DFT results

NbFe4Rh [F-43m] by r2SCAN meta-GGA -> elastic constant (C11) 279 GPa, elastic constant (C12) 143 GPa, elastic constant (C44) 102 GPa
Ho5In3 [I4/mcm] by r2SCAN meta-GGA -> elastic constant (C11) 127 GPa, elastic constant (C12) 33.8 GPa, elastic constant (C13) 33.9 GPa, elastic constant (C33) 85.1 GPa, elastic constant (C44) 12.9 GPa, elastic constant (C66) 49.4 GPa
AsCs3O3S [P21/m] by r2SCAN+rVV10 -> elastic constant (C11) 38.2 GPa, elastic constant (C12) 13.1 GPa, elastic constant (C13) 22.8 GPa, elastic constant (C22) 48.6 GPa, elastic constant (C23) 19.6 GPa, elastic constant (C33) 56.0 GPa
Ba2F12V3 [P-1] by r2SCAN+U -> elastic constant (C45) -4.8 GPa, elastic constant (C46) 0.9 GPa, elastic constant (C56) -4.9 GPa
Cd4GeS6 [Cc] by r2SCAN meta-GGA -> elastic constant (C44) 19.2 GPa, elastic constant (C55) 18.2 GPa, elastic constant (C66) 19.2 GPa, elastic constant (C15) -1.0 GPa, elastic constant (C25) -0.1 GPa, elastic constant (C35) 2.8 GPa
InPd3Zr2 [P-3m1] by r2SCAN meta-GGA -> elastic constant (C11) 206 GPa, elastic constant (C12) 122 GPa, elastic constant (C13) 103 GPa, elastic constant (C33) 194 GPa, elastic constant (C44) 27.2 GPa, elastic constant (C14) 8.1 GPa
AuCaLaPt [Amm2] by r2SCAN meta-GGA -> elastic constant (C44) 20.5 GPa, elastic constant (C55) 30.1 GPa, elastic constant (C66) 29.2 GPa
ordered PdGa0.75Al0.25 [R3] by r2SCAN meta-GGA -> elastic constant (C15) -0.4 GPa
Sb5Sr8Te [I-4] by r2SCAN+rVV10 -> elastic constant (C16) -1.4 GPa
Pt2Si2Tm [I4/mmm] by r2SCAN meta-GGA (remark: elastically unstable) -> elastic constant (C11) 214 GPa, elastic constant (C12) 89.1 GPa, elastic constant (C13) 157 GPa, elastic constant (C33) 272 GPa, elastic constant (C44) 67.9 GPa, elastic constant (C66) -22.2 GPa
Gd3O7Ta [P-1] by r2SCAN meta-GGA -> elastic constant (C24) 3.1 GPa, elastic constant (C25) -3.5 GPa, elastic constant (C26) 18.8 GPa, elastic constant (C34) 23.9 GPa, elastic constant (C35) -10.6 GPa, elastic constant (C36) 8.7 GPa
Au6InMn [C2/m] by r2SCAN meta-GGA -> elastic constant (C44) 30.6 GPa, elastic constant (C55) 17.8 GPa, elastic constant (C66) 32.2 GPa, elastic constant (C15) -10.5 GPa, elastic constant (C25) -0.5 GPa, elastic constant (C35) 3.6 GPa